{"formula": "BaMg₂RuGa", "sg": "P4/mmm", "xc": "DFT (r2SCAN)", "second-order elastic constant C11 [GPa]": 120, "second-order elastic constant C12 [GPa]": 15.0, "second-order elastic constant C13 [GPa]": 18.0, "second-order elastic constant C33 [GPa]": 159, "second-order elastic constant C44 [GPa]": 15.8, "second-order elastic constant C66 [GPa]": 12.6}